Calculated properties

formula, space group, method, result, experimental value
K3NdHo2Te6 (potassium neodymium holmium telluride), C2/m, r2SCAN+rVV10, energy spacing of the two uppermost valence bands 0.00 eV, -
Co2TaTe2 (cobalt tantalum telluride), Pnma, r2SCAN+rVV10, nearest-neighbour Co–Co distance 2.54 Å; nearest-neighbour Co–Ta distance 2.55 Å; nearest-neighbour Co–Te distance 2.57 Å, -
germanium selenide, R3m, r2SCAN, energy above the ground-state hull 68 meV/atom; E_coh 3.37 eV atom⁻¹; crystallographic density Dx 5.28 g/cm³, "GeSe (Pnma): cohesive energy 642 kJ/mol (heats of formation); GeSe (orthorhombic, Pnma): density 5.6 g/cm³ (298 K)"
KAuPaTe3 (potassium gold protactinium telluride), Cmcm, r2SCAN+rVV10, number of electrons in occupied 3p states per K atom 6.0; occupied K 3p band center relative to the valence band maximum -14.68 eV; number of electrons in occupied 5d states per Au atom 9.7; occupied Au 5d band center relative to the valence band maximum -4.52 eV; number of electrons in occupied 6d states per Pa atom 2.6; number of electrons in occupied 5f states per Pa atom 1.9, -
CaPd4Sb2 (calcium palladium antimonide), P42/mnm, r2SCAN, abs(CQ) for Pd 42.5 MHz; max. NQR freq. (Pd) 12.6 MHz; Vzz at the Sb nucleus 8.56 ×10²¹ V/m²; ηQ(Sb) 0.94; abs(CQ) for Sb 112 MHz; max. NQR freq. (Sb) 30.0 MHz, -
intermetallic SrScPt2Ga4, Amm2, r2SCAN, calculated band gap 0.00 eV, -
Rb2KWS4 (rubidium potassium tungsten sulfide), I-4, r2SCAN+rVV10, average volume per atom 32.8 A^3/atom, -
YMgSe2 (yttrium magnesium selenide), R3m, r2SCAN, nearest-neighbour Mg–Se distance 2.71 Å; nearest-neighbour Y–Se distance 2.93 Å, -
Sr4Bi3F17 (strontium bismuth fluoride), P1, r2SCAN, me* (DOS) 11 m_0; conduction band effective density of states Nc at 300 K 9.6e+20 cm^-3; energy separation between the two lowest conduction bands 0.33 eV; hole effective mass mh* 6.0 m_0; effective hole mass for density of states calculations 6.7 m_0; effective density of states at the valence band edge at 300 K 4.3e+20 cm^-3, -
DyRhGe, Pnma, r2SCAN, Dy 5d partial density of states at the Fermi level per eV per Dy atom 0.42; Rh 4d partial density of states at the Fermi level per eV per Rh atom 0.38; Ge 4s partial density of states at the Fermi level per eV per Ge atom 0.025; Ge 4p partial density of states at the Fermi level per eV per Ge atom 0.31, -
Ca2NiAuN (calcium nickel gold nitride), P4/mmm, r2SCAN, logarithmic volume derivative of the magnetic moment 0.76; bulk modulus 80.5 GPa, -
AgZnCrF6 (silver zinc chromium fluoride), P-31c, r2SCAN+U, me* (DOS) 0.40 m_0; conduction band effective density of states Nc at 300 K 6.4e+18 cm^-3; separation between the lowest conduction band and the next one of the same spin 0.29 eV; absolute energy difference between the majority- and minority-spin conduction band edges 0.09 eV; hole effective mass mh* 7.7 m_0; effective hole mass for density of states calculations 7.8 m_0, -
CsBiMgBr6, P312, r2SCAN+rVV10, incompressibility 15 GPa, -
LiAc2IrO6 (lithium actinium iridium oxide), P21/c, r2SCAN, Ac 6d partial density of states at the Fermi level per eV per Ac atom 0.034; Ac 5f partial density of states at the Fermi level per eV per Ac atom 0.011; Ir 5d partial density of states at the Fermi level per eV per Ir atom 0.82; O 2p partial density of states at the Fermi level per eV per O atom 0.099, -
KNaZn2P2, P-3m1, r2SCAN, nearest-neighbour Zn–P distance 2.33 Å; nearest-neighbour Na–Zn distance 3.13 Å; nearest-neighbour K–P distance 3.44 Å, -
CuZn2IrO6 (copper zinc iridium oxide), P21/c, r2SCAN, magnitude of ms(Ir) with SOC 0.66 μB, -
intermetallic VNi2Pt2, C2/c, r2SCAN, number of electrons in occupied 3d states per V atom 3.8; DOS-weighted average of E − EF over occupied V 3d states -2.43 eV; number of electrons in occupied 3d states per Ni atom 8.8; DOS-weighted average of E − EF over occupied Ni 3d states -1.79 eV; number of electrons in occupied 5d states per Pt atom 8.9; DOS-weighted average of E − EF over occupied Pt 5d states -4.09 eV, -
Sr3Nd2UAs6 (strontium neodymium uranium arsenide), C2/m, r2SCAN+rVV10, nearest-neighbour U–As distance 2.79 Å; nearest-neighbour Nd–As distance 3.00 Å; nearest-neighbour Sr–As distance 3.10 Å, -
LaNi5P2 (lanthanum nickel phosphide), Immm, r2SCAN, interband ε2 at 0.5 eV 72; interband ε2 at 0.75 eV 41; interband ε2 at 1 eV 31; interband ε2 at 1.25 eV 25; interband ε2 at 1.5 eV 20; interband ε2 at 2 eV 14, -
SrAgAs, I41md, r2SCAN+rVV10, "threshold photon energy ħω_ib for interband absorption 0.46 eV; solar absorptance at zero transmittance 61 %; VLT (10 nm film) 26 %; width of the hyperbolic region 0.00 eV; mean ε2 over 800–2500 nm (interband only, no Drude term) 2.7", -
La12SnSi6, Im-3, r2SCAN, nearest-neighbour Si–Si distance 2.34 Å; nearest-neighbour La–Si distance 2.99 Å; nearest-neighbour La–Sn distance 3.72 Å, -
Sr3CaAs2N, Immm, r2SCAN+rVV10, Sr 4d partial density of states at the Fermi level per eV per Sr atom 0.12; Ca 3d partial density of states at the Fermi level per eV per Ca atom 0.072; As 4s partial density of states at the Fermi level per eV per As atom 0.004; As 4p partial density of states at the Fermi level per eV per As atom 0.80; N 2p partial density of states at the Fermi level per eV per N atom 0.59, -
pyrochlore yttrium pyrogermanate, -, r2SCAN shifted to the HSE06 gap, direct-transition absorption onset at α = 10 × 10⁴ cm⁻¹ 6.30 eV; absorption coefficient at 589 nm from direct transitions 0.00 per μm; ideal solar cell efficiency for a 0.5 μm thick absorber with direct absorption only 0.0 %, -
BiAlSbO6, P-31c, r2SCAN, interband ε2 at 0.5 eV 0.04; interband ε2 at 0.75 eV 0.01; interband ε2 at 1 eV 0.05; interband ε2 at 1.25 eV 0.83; interband ε2 at 1.5 eV 1.2; interband ε2 at 2 eV 1.2, -
intermetallic HfTa4Nb2, Ama2, r2SCAN, interband ε2 at 3 eV 18; interband ε2 at 5 eV 12, -
VP5O15, Pc, r2SCAN+rVV10, heat of formation -2.15 eV atom⁻¹, -
NH4AuWSe4, I-4, HSE06, calculated smallest direct gap 2.09 eV; calculated Eg^SOC 1.64 eV; calculated minimum vertical band gap in the presence of SOC 2.04 eV, -
Sc8CSe3S4, R-3m, r2SCAN, real part of the dielectric function at 633 nm -1.1; imaginary permittivity ε″ at 633 nm 5.1, -
Pu6VO12 (plutonium vanadium oxide), P-1, r2SCAN+U, mean Bader basin volume V_Bader of Pu 17.1 Å^3; mean Bader basin volume V_Bader of V 8.9 Å^3; mean Bader basin volume V_Bader of O 13.3 Å^3, -
Li2S·5H2O, Cmcm, r2SCAN+rVV10, nearest-neighbour O–H distance 0.98 Å; nearest-neighbour Li–O distance 2.10 Å; nearest-neighbour H–S distance 2.21 Å, -
SrCF, C2/m, r2SCAN shifted to the HSE06 gap, principal refractive index at 589 nm (40° from a) 1.64; index of refraction for b-polarized light (589 nm) 1.64; 589 nm refractive index for polarization 35° off the c-axis 1.81, -
Sr2InGaO5 (strontium indium gallium oxide), Cmc21, r2SCAN, heat of formation -2.48 eV atom⁻¹, -